DFT results

Within DFT-PBEsol, CaTi2S4 (No. 74) is found to have a volumetric mass density of 3.031 g/cm3, an average nearest-neighbor distance ⟨dNN⟩ of 2.389 angstrom, a cell length a of 7.200 angstrom, a lattice constant b of 7.555 angstrom, a c of 10.64 angstrom and a min. NN distance for Ti of 2.265 angstrom.
Within DFT-PBEsol, ordered In0.75Al0.25P0.5As0.5 (No. 160) is found to have a volumetric mass density of 4.759 g/cm3, an average nearest-neighbor distance ⟨dNN⟩ of 2.523 angstrom, a cell length a of 4.153 angstrom, a c of 40.86 angstrom and a mean As-site bond distance (CN = 4) of 2.574 angstrom.
Within rev-vdW-DF2, FeTe2 (P-3m1) (remark: not the ground state) is found to have a volumetric mass density of 7.543 g/cm3, an average nearest-neighbor distance ⟨dNN⟩ of 2.571 angstrom, a cell length a of 3.710 angstrom, a c of 5.743 angstrom and a min. NN distance for Fe of 2.571 angstrom. Measurements on FeTe2 (frohbergite, Pnnm) find a density of 8.094 g/cm³ (X-ray).
Within DFT-PBE, GaIn5N6 (No. 8) is found to have a volumetric mass density of 6.574 g/cm3, an average nearest-neighbor distance ⟨dNN⟩ of 2.110 angstrom, a cell length a of 12.94 angstrom, a lattice constant b of 3.516 angstrom, a c of 8.368 angstrom and a ∠(a, c) of the conventional cell of 105.0 °.
Within DFT-PBEsol, cubic Sr2CaWO6 is found to have a volumetric mass density of 5.861 g/cm3, an average nearest-neighbor distance ⟨dNN⟩ of 2.146 angstrom, a cell length a of 8.248 angstrom and a min. NN distance for W of 1.916 angstrom.
Ru2PtNi2Si10 (No. 160) was studied in DFT-r2SCAN, where its volumetric mass density equals 6.143 g/cm3, its average nearest-neighbor distance ⟨dNN⟩ equals 2.369 angstrom, its cell length a equals 3.894 angstrom, its c equals 49.12 angstrom and its mean Pt-site bond distance (CN = 8) equals 2.482 angstrom.
ordered In0.5Ga0.5N (No. 115) was studied in DFT-PBE, where its volumetric mass density equals 6.380 g/cm3, its average nearest-neighbor distance ⟨dNN⟩ equals 2.041 angstrom, its cell length a equals 3.380 angstrom, its c equals 4.843 angstrom and its mean N-site bond distance (CN = 4) equals 2.082 angstrom.
Within rev-vdW-DF2, ordered TiS0.25Te1.75 (No. 156) is found to have a volumetric mass density of 5.912 g/cm3, an average nearest-neighbor distance ⟨dNN⟩ of 2.731 angstrom, a cell length a of 3.690 angstrom, a c of 26.60 angstrom and a mean Ti-site bond distance (CN = 6) of 2.748 angstrom.